Simulation summary

compound & symmetry & method & result \\
\hline
Sr$_3$Mg$_2$Au$_3$In & No. 38 & r2SCAN & ratio of absorption cross-section to particle volume for a small sphere suspended in water at wavelengths of 400 to 700 nm 32 μm²/μm³; ratio of absorption cross-section to particle volume for a small sphere suspended in water at wavelengths of 700 to 1350 nm 6.0 μm²/μm³ \\
CsPO2S & P-1 & r2SCAN+rVV10 & C11 29.4 GPa; C12 13.7 GPa; C13 15.8 GPa; C22 31.4 GPa; C23 11.2 GPa; C33 33.2 GPa \\
Ag6Zn5In & Cmmm & r2SCAN & ratio of absorption cross-section to particle volume for a small sphere suspended in water at wavelengths of 400 to 700 nm 15 μm²/μm³; ratio of absorption cross-section to particle volume for a small sphere suspended in water at wavelengths of 700 to 1350 nm 2.6 μm²/μm³ \\
Y$_2$H$_2$Br$_3$Cl & No. 156 & r2SCAN+rVV10 & Y 4d orbital occupancy per atom 1.8; H 1s orbital occupancy per atom 1.2; band center ε_1s − E$_{VBM}$ of occupied H states -2.23 eV; Br 4p orbital occupancy per atom 5.3; band center ε_4p − E$_{VBM}$ of occupied Br states -2.00 eV; Cl 3p orbital occupancy per atom 5.4 \\
RbLiAg2Cl4 & I222 & r2SCAN+rVV10 & electron effective mass m* 0.50 m₀ \\
Ba$_4$RhS & No. 12 & r2SCAN+rVV10 & average Ba Bader charge 0.84 e; average Rh Bader charge -1.86 e; average S Bader charge -1.49 e \\
Y$_4$RuAu & No. 15 & r2SCAN & E$_f$ -0.5 eV per atom \\
Ba$_2$Pb(AsO$_4$)$_2$ & No. 166 & r2SCAN & theoretical minimum direct band gap 4.69 eV; bandgap calculated with spin–orbit coupling (SOC) 4.02 eV \\
YNiSn$_3$ & No. 107 & r2SCAN & ratio of absorption cross-section to particle volume for a small sphere suspended in water at wavelengths of 400 to 700 nm 12 μm²/μm³; ratio of absorption cross-section to particle volume for a small sphere suspended in water at wavelengths of 700 to 1350 nm 3.2 μm²/μm³ \\
MoPt$_2$GeSi$_2$ & No. 26 & r2SCAN & real part of the relative permittivity at 633 nm 11; imaginary part of the dielectric function at 633 nm 18 \\
ScMgSn & No. 194 & r2SCAN & free-carrier plasma frequency 3.42 eV; √⟨v_F²⟩ 4.78 ×10⁵ m/s; bulk resistivity × electron mean free path 22.0 ×10⁻¹⁶ Ω m²; smallest intraband plasma frequency 2.84 eV; max. plasma freq. 4.36 eV; electrical resistivity times electron mean free path (ρ·λ) for transport along the best axis 15.6 ×10⁻¹⁶ Ω m² \\
Au$_4$Ga & No. 65 & r2SCAN & V$_{zz}$(Ga) -4.44 ×10²¹ V/m²; EFG asymmetry (Ga) 0.67; Ga NQCC (absolute value) 18.3 MHz; highest pure quadrupole resonance frequency of gallium 9.84 MHz \\
C$_{38}$H$_{32}$Cl$_4$Si$_2$ & No. 2 & r2SCAN+rVV10 & E_above_hull 235 meV/atom; E$_{coh}$ per atom 5.04 eV per atom; ρ$_{calc}$ 1.38 g/cm³ \\
Rb$_2$PaSnTe$_4$ & No. 10 & r2SCAN+rVV10 & first-neighbor distance r(Pa–Te) 3.06 Å; first-neighbor distance r(Sn–Te) 3.18 Å; first-neighbor distance r(Rb–Te) 3.59 Å \\
Rb$_3$BaCe$_2$S$_6$ & No. 12 & r2SCAN+rVV10 & net spin moment 0.0 μB/atom \\
RhTiRuSe$_4$ & No. 8 & r2SCAN & free-carrier plasma frequency 2.00 eV; √⟨v_F²⟩ 2.29 ×10⁵ m/s; bulk resistivity × electron mean free path 30.4 ×10⁻¹⁶ Ω m²; smallest intraband plasma frequency 1.95 eV; max. plasma freq. 2.04 eV; electrical resistivity times electron mean free path (ρ·λ) for transport along the best axis 27.3 ×10⁻¹⁶ Ω m² \\
PrNi$_4$B & No. 191 & r2SCAN & imaginary dielectric function ε$_2$ (interband only) at 3 eV 13; imaginary dielectric function ε$_2$ (interband only) at 5 eV 6.1 \\
La$_2$Rh$_5$Si$_2$ & No. 123 & r2SCAN & C11 213 GPa; C12 88.1 GPa; C13 97.6 GPa; C33 182 GPa; C44 70.5 GPa; C66 73.9 GPa \\
RhTi2S4 & C2/m & r2SCAN & R at λ = 450 nm 35 %; R at λ = 550 nm 41 %; R at λ = 633 nm 46 %; R at λ = 650 nm 47 % \\
Tm2ReC2 & Pnma & r2SCAN & first-neighbor distance r(Re–C) 1.91 Å; first-neighbor distance r(Tm–C) 2.45 Å \\
BaNbF6 & R-3m & r2SCAN & Curie transition temperature 0.99 K; mean-field critical temperature 1.3 K; Θ$_{CW}$ 1.3 K; magnon energy bandwidth 1.2 meV; stiffness constant D in the magnon dispersion E = Dq² 3.1 meV Å²; A$_{ex}$ 0.01 pJ/m \\
Bi$_2$Se$_2$S & No. 62 & r2SCAN+rVV10 & Bi 6s orbital occupancy per atom 1.9; band center ε_6s − E$_{VBM}$ of occupied Bi states -10.11 eV; Bi 6p orbital occupancy per atom 2.3; Se 4p orbital occupancy per atom 4.5; band center ε_4p − E$_{VBM}$ of occupied Se states -2.02 eV; S 3p orbital occupancy per atom 4.7 \\
TiTaIn$_2$ & No. 123 & r2SCAN & DOS at the Fermi level 0.46 per eV per atom \\
YPd2GeSi & I4mm & r2SCAN & first-neighbor distance r(Ge–Si) 2.37 Å; first-neighbor distance r(Pd–Si) 2.42 Å; first-neighbor distance r(Y–Ge) 3.17 Å \\